Computed values

formula & case & theory & remark & result \\
\hline
silicon-germanium bond oxidation by an aqueous etchant of H$_2$O$_2$ plus HCl in the SiH(GeH$_3$)(OH)-GeH$_3$ cluster used to model SiGe & 3 more explicit waters, c(etchant) = 1 mol/L, etchant preassembled, oxidation in multiple steps & r²SCAN-D4/SMD//B3LYP-D4 & this method missed its lab check & Gibbs energy of the reactant complex relative to the separated reactants (25 °C) 13.2 kJ/mol; Gibbs energy of the first transition state relative to the separated reactants (Si-O forms and H transfer, 25 °C) 43.2 kJ/mol; Gibbs energy of the intermediate relative to the separated reactants (adduct, 25 °C) 42.1 kJ/mol; Gibbs energy of the second transition state relative to the separated reactants (Ge-O forms, Si-Ge breaks, O-O breaks and H transfer, 25 °C) 53.8 kJ/mol; Gibbs energy of the product complex relative to the separated reactants (25 °C) -443.5 kJ/mol \\
reaction Rh(CH$_2$CHCH$_2$)(CO)$_2$* → Rh(CH$_2$CHCH$_2$)(CO)* + CO* on Al/Rh-terminated RhAl(110) precovered with 5.9 CH$_3$ per nm² & cell cross-section 1.01 nm^2 & r²SCAN+rVV10//rev-vdW-DF2 & the same calculation in rev-vdW-DF2 missed its lab check on clean surfaces' barriers; the saddle has no imaginary mode on a rigid slab & activation barrier from the adsorbed reactant 0.36 eV; energy of the transition state relative to the gas-phase reactant -2.31 eV; energy of the transition state less that on the clean surface, both relative to the gas 0.75 eV \\
4H-silicon carbide & P incorporated on the Si sublattice paired with a Si-site vacancy, hk configuration on the Si sublattice, M = 3 μB (q = 0) and 2 μB (q = -1), metastable geometry in the -1 charge state & DFT (r2SCAN) & the spin is unsure; this method missed its lab check & transition level above valence band (0/-1) 1.44 eV; transition level below conduction band (0/-1) 1.17 eV \\
Pd(2 ML)/Cu(100) (pseudomorphic) & - & DFT-PBEsol & the added element's arrangement is assumed & work function 5.36 eV \\